DFT results

Ca2O3Y (P-3m1) by HSE06 => volume 13.7 Å³/atom
C4H8N2Se4 (C2/m) by MACE-MPA-0 (machine-learned potential) (remark: doubtful: it includes the strain energy of another functional's geometry) => formation energy -0.04 eV/atom
Ga5Sn3 (P4/mmm) by PET-OMAD-S (machine-learned potential) => bulk modulus 53 GPa
CaN3Os (Cmcm) by PBEsol => formation energy -0.18 eV/atom